DFT results

We ran HSE06 on NaHSe (sodium hydrogen selenide) (R3m, No. 160) and found that its calculated band gap Eg is 3.58 eV.

When ScInN2 (R-3m) is calculated with mTASK, the calculated band gap Eg is 2.91 eV.

We ran PBEsol+SOC on CaZnAgGa (F-43m) (on the lattice of CaMgAgGa) and found that its calculated band gap Eg is 0.00 eV.

We ran HSEsol on ordered PbGe0.5Sn0.5 (Pmm2, No. 25) (at 1.5 GPa) and found that its calculated band gap Eg is 0.00 eV.